Simulation summary

crystal & symmetry & functional & result \\
\hline
La$_{3}$AgAl$_{3}$Ge$_{2}$ & P-62m, No. 189 & DFT (r2SCAN) & principal EFG component V$_{zz}$ at the La site 5.66 ×10²¹ V/m²; asymmetry parameter η of the La EFG tensor 0.03; La quadrupolar coupling magnitude 28.2 MHz; highest-frequency La NQR line 6.04 MHz; principal EFG component V$_{zz}$ at the Ag site -3.51 ×10²¹ V/m²; asymmetry parameter η of the Ag EFG tensor 0.00 \\
Yb3P2S8 & P-3m1 & r2SCAN+rVV10 & orbital-resolved DOS at E$_{F}$ for Yb 5d (eV⁻¹ per Yb atom) 0.012; orbital-resolved DOS at E$_{F}$ for Yb 4f (eV⁻¹ per Yb atom) 2.13; orbital-resolved DOS at E$_{F}$ for P 3p (eV⁻¹ per P atom) 0.003; orbital-resolved DOS at E$_{F}$ for S 3p (eV⁻¹ per S atom) 0.012 \\